{"compound": "MgGeP2", "space_group": "P-4m2, No. 115", "system": "negative charge carriers (e⁻)", "method": "r2SCAN + SOC", "remark": "The undoped crystal's own electrons and holes change the coefficient by 10 μV/K or more up to 10¹⁸ per cm³ at 600 K and up to 10¹⁹ at 900 K, and the second set's often at heavier doping and lower temperature too. Those values hang on the gap, and on giving electrons and holes the same relaxation time. r2SCAN usually makes a gap too narrow. HSE06 gives these bands a gap of 1.01 eV", "thermoelectric power (TEP) at 300 K with doping of 1e+18 per cubic centimetre [uV/K]": -383, "thermoelectric power (TEP) at 300 K with doping of 1e+19 per cubic centimetre [uV/K]": -195, "thermoelectric power (TEP) at 300 K with doping of 1e+20 per cubic centimetre [uV/K]": -63}
{"compound": "Nb2O3", "space_group": "R-3", "system": "electrons", "method": "HSE06 + SOC", "remark": "The electrons are so heavy that they may hop rather than move in bands, which the calculation assumes", "maximum PF/τ at 300 K [×10¹⁰ W/(m K² s)]": 13, "maximum PF/τ at 600 K [×10¹⁰ W/(m K² s)]": 15, "maximum PF/τ at 900 K [×10¹⁰ W/(m K² s)]": 18}
{"compound": "SrNiSi2O6", "space_group": "C2/c", "system": "at 600 K", "method": "r2SCAN+U", "wavenumber below which modes carry 50% of the heat in a polycrystal with 100 nm grains [cm^-1]": 101, "wavenumber below which modes carry 90% of the heat in a polycrystal with 100 nm grains [cm^-1]": 493}
{"compound": "pseudobrookite-type MgTi2O5", "method": "r2SCAN", "r.m.s. amplitude of vibration of oxygen parallel to the a axis at 298 K [angstrom]": 0.088, "root-mean-square displacement of oxygen atoms along b at 298 K [angstrom]": 0.073, "rms thermal displacement of O atoms parallel to c at 298 K [angstrom]": 0.073}